First-principles data

According to r2SCAN+rVV10 with HSE06 band edges, Cmc21 Ge2ON2(100) on Pmc21 ScAlN2(100) [wurtzite (11-20)] has a VBM of Ge$_2$ON$_2$ relative to ScAlN$_2$ of -1.29 eV and a CBM of Ge$_2$ON$_2$ relative to ScAlN$_2$ of -1.05 eV.